First-principles data

crystal  functional  remark  segregation energy relative to the same defect in bulk NiSi (negative = favourable) [eV]
diffusion of the pair of substitutional Mg and a vacancy on Ni sites along the (011) twin boundary in MnP-type NiSi  RPBE  not checked against measurements  -0.85